First-principles data

[r2SCAN+U] CsPbMoF6 in Imma, No. 74: mean Bader basin volume (Cs) = 37.7 Å³, mean Bader basin volume (Pb) = 21.5 Å³, mean Bader basin volume (Mo) = 13.3 Å³, mean Bader basin volume (F) = 16.3 Å³
[r2SCAN] Cu3Ag4 in I4/mmm, No. 139: mean Bader basin volume (Cu) = 12.3 Å³, mean Bader basin volume (Ag) = 16.7 Å³
[r2SCAN+rVV10] Rb5InI6 in C2/m: mean Bader basin volume (Rb) = 30.6 Å³, mean Bader basin volume (In) = 34.6 Å³, mean Bader basin volume (I) = 62.2 Å³
[r2SCAN] Ca3Mg4Au4 in Immm, No. 71: mean Bader basin volume (Ca) = 14.9 Å³, mean Bader basin volume (Mg) = 8.0 Å³, mean Bader basin volume (Au) = 43.9 Å³
[r2SCAN+rVV10] C14H23NO2 in P-1, No. 2: mean Bader basin volume (C) = 9.3 Å³, mean Bader basin volume (H) = 6.3 Å³, mean Bader basin volume (O) = 16.5 Å³, mean Bader basin volume (N) = 12.7 Å³
[r2SCAN] MoIr2Zn2 in Cmmm, No. 65: mean Bader basin volume (Mo) = 12.1 Å³, mean Bader basin volume (Ir) = 17.4 Å³, mean Bader basin volume (Zn) = 13.5 Å³
[r2SCAN] Sc2CoAg in P4/mmm, No. 123: mean Bader basin volume (Sc) = 11.5 Å³, mean Bader basin volume (Co) = 22.0 Å³, mean Bader basin volume (Ag) = 26.0 Å³
[r2SCAN+rVV10] Pb3TeSe2 in C2/c, No. 15: mean Bader basin volume (Pb) = 26.4 Å³, mean Bader basin volume (Te) = 39.0 Å³, mean Bader basin volume (Se) = 32.9 Å³
[r2SCAN+rVV10] K2AgNbTe4 in Fddd: mean Bader basin volume (K) = 23.9 Å³, mean Bader basin volume (Ag) = 24.3 Å³, mean Bader basin volume (Nb) = 17.8 Å³, mean Bader basin volume (Te) = 48.8 Å³
[r2SCAN] Ni3AsP in P21/c, No. 14: mean Bader basin volume (Ni) = 10.6 Å³, mean Bader basin volume (As) = 18.0 Å³, mean Bader basin volume (P) = 13.4 Å³
[r2SCAN] lutetium arsenate in I41/amd, No. 141: mean Bader basin volume (Lu) = 11.3 Å³, mean Bader basin volume (As) = 7.6 Å³, mean Bader basin volume (O) = 14.1 Å³
[r2SCAN+rVV10] Ta4SiTe4 in Pbam: mean Bader basin volume (Ta) = 15.4 Å³, mean Bader basin volume (Si) = 14.2 Å³, mean Bader basin volume (Te) = 39.8 Å³
[r2SCAN] ZrPS in Immm, No. 71: mean Bader basin volume (Zr) = 12.5 Å³, mean Bader basin volume (P) = 20.8 Å³, mean Bader basin volume (S) = 21.1 Å³
[r2SCAN+rVV10] Sc5MgSb6 in C2/m, No. 12: mean Bader basin volume (Sc) = 12.2 Å³, mean Bader basin volume (Mg) = 6.8 Å³, mean Bader basin volume (Sb) = 39.4 Å³
[r2SCAN+rVV10] TlHgAuTe2 in P2/c, No. 13: mean Bader basin volume (Tl) = 28.6 Å³, mean Bader basin volume (Hg) = 28.6 Å³, mean Bader basin volume (Au) = 29.2 Å³, mean Bader basin volume (Te) = 35.3 Å³
[r2SCAN] Y5Pt2As in I4/mcm, No. 140: mean Bader basin volume (Y) = 17.9 Å³, mean Bader basin volume (Pt) = 33.6 Å³, mean Bader basin volume (As) = 36.8 Å³